{"formula": "reaction iPr-dad* → CH3CH(CH3)NCHCHNC(CH3)CH3* + H* on Ni(111)", "case": "iPr-dad: 1,4-diisopropyl-1,4-diazabutadiene", "xc": "rev-vdW-DF2", "remark": "not checked against measurements", "ΔE of reaction with adsorbates at infinite separation [eV]": -0.17}